Formula & Case & Functional & Remark & Result \\
\hline
amorphous indium gallium zinc oxide with an atomic ratio of In:Ga:Zn = 5:1:3 & O atom (bonded to 3 In and 1 Zn; 3.73 Å from the defect) at interstitial H (charge -1; as a hydroxyl; nearest metals In at 2.3 Å, Zn at 2.5 Å, In at 2.5 Å, In at 2.7 Å and Zn at 3.0 Å) & HSE06 on r²SCAN geometries & such values missed their lab check; a learned potential made the glass; metals trap two of the electrons, and in HSE06 such forms are almost never as stable as charge +1; includes a lasting rearrangement of the glass & ¹⁷O QCC (C_Q) 5.01 MHz \\
zircon (ZrSiO4) & Cu_Si & G0W0@r²SCAN + r²SCAN relaxation energies & less sure for a partly filled d or f shell; the host's gap may be too narrow; not converged with the cell's size; not checked against measurements & (3-/2-) thermodynamic transition level above the valence band edge 6.05 eV \\
zircon-type HfSiO4 & B_Si-F_O associate, charge -1, spin 1/2, about Cs symmetry, nucleus: O with 1 Si at 1.65 Å and 2 Hf at 2.10 to 2.11 Å, 2.66 Å from the atom with the most spin & r²SCAN on HSE06 geometries & this charge is never the stable one; in a test radical the isotropic part was over 25% off the all-electron value & isotropic hyperfine parameter a for ¹⁷O -65.4 MHz; axial component of the ¹⁷O hyperfine tensor, (A∥ − A_iso)/2 -7.19 MHz \\
β-Ga2O3 (C2/m) with Ta on 4.17% of the Ga sites (1.6×10²¹ cm⁻³) & periodic array of neutral dopants, site beside 6 O, at the undoped r2SCAN lattice, site symmetry m, no spin-orbit coupling & LAK on r²SCAN geometries & not checked against measurements & E_F − E_CBM 1.361 eV \\
amorphous indium gallium zinc oxide with an atomic ratio of In:Ga:Zn = 3:2:1 & Ga atom (bonded to 4 O at 1.82 to 1.92 Å), melt-quench model no. 7, without defects & HSE06 on r²SCAN geometries & such values missed their lab check; a learned potential made the glass & ⁷¹Ga quadrupole coupling constant (C_Q) 21.1 MHz \\
B1 MgO & Al_Mg-H_i associate, charge +1, spin 1/2, about Cs symmetry, nucleus: O with 1 H at 1.91 Å and 6 Mg at 2.06 to 2.18 Å, 1.91 Å from the atom with the most spin, mean of 2 alike & hybrid DFT (HSE06) & this charge is never the stable one & ¹⁷O A-tensor eigenvalue of smallest magnitude -68.2 MHz; principal component of A(¹⁷O) with the second-largest magnitude -68.2 MHz; ¹⁷O A-tensor eigenvalue of largest magnitude -132 MHz; core-polarisation term of the isotropic ¹⁷O HFCC 16.9 MHz \\
non-crystalline GeO2 & reaction Ge-O + NH3 → Ge-NH2 + H-O of one molecule with one Ge-O bond, one typical bond, r = 1.77 Å, θ(Ge–O–Ge) = 113°, nearest neighbors of attacked Ge: 4 O, of leaving O: 2 Ge & r²SCAN+rVV10 & barely checked against measurements; a learned potential made the glass; other bonds change too; probably about 0.2 eV too low, to judge by coupled cluster on molecules; includes the molecule's move from another atom, where it may react more easily; the attacked bond doesn't fully break & barrier to reaction from the molecule's energetically most favourable state beside the bond 2.10 eV \\
elementary step AlH(CH3)2* → Al(CH3)2* + H* over Al/Rh-terminated RhAl(110) with 15.8 Al adatoms per nm² & supercell area of 1.01 nm² & harmonic transition-state theory on rev-vdW-DF2 & this method missed its lab check on clean surfaces' barriers; the surface itself rearranges & base-10 logarithm of the forward reaction rate constant in s⁻¹ at 200 °C 10.2; base-10 logarithm of the forward reaction rate constant in s⁻¹ at 300 °C 10.8; base-10 logarithm of the forward reaction rate constant in s⁻¹ at 400 °C 11.2; log10 of the reverse rate constant in s⁻¹ at 300 °C, per site at unit coverages 12.7; log10 of the reaction probability per incident gas molecule at 300 °C 0.0 \\
wurtzite CdS, space group P6₃mc (No. 186), doped with Br at 1.39% of the S sites (2.8×10^20 cm^-3) & periodic impurity array (q = 0), undoped r2SCAN+rVV10 latt. params., w/o SOC & TASK on r²SCAN geometries & not checked against measurements & doping-induced shift of the lowest VBM-derived level -0.254 eV; SW of the lowest VBM sublevel 8 %; doping-induced shift of the second-lowest sublevel of the split valence band edge 0.005 eV; spectral weight in the next-to-lowest level arising from valence band edge splitting 90 % \\
O interstitial near the SiO2–Si(110) interface & d = 1.2 Å into Si, interface 2, q = 0: bonded to 2 Si, q = -2: bonded to 2 Si, E_F at VBM of Si, referenced to O2 molecules & DFT (r2SCAN) & one site in one model; not checked against measurements & defect formation energy in charge state 0 -3.73 eV \\
a-InGaO (In:Ga = 1:1) & O atom (bonded to 3 In and 1 Ga; 3.59 Å from the defect) at an O vacancy (charge 0; the missing O was bonded to 2 In and 2 Ga; nearest metals In at 2.0 Å, Ga at 2.0 Å, Ga at 2.4 Å, In at 2.9 Å and In at 3.4 Å) & LAK on r²SCAN geometries & such values missed their lab check; a learned potential made the glass & ¹⁷O QCC (C_Q) -2.24 MHz \\
Si–Si bond breaking by F⁻ attack on Si(SiH3)F2-SiH3 in water (cluster model for Si) & 1 further explicit water, etchant at 1 mol/L, associative path & PBE0-D3(BJ)/SMD//B3LYP-D4 & this method missed its lab check; no saddle was found, so a constrained structure stands in for it; with so few waters the separated reactants lie too high, so the etchant seems too reactive & Gibbs energy at 25 °C of the third activated complex (formation of the Si–O bond and transfer of hydrogen) taking the separated reactants as zero 20.2 kJ/mol \\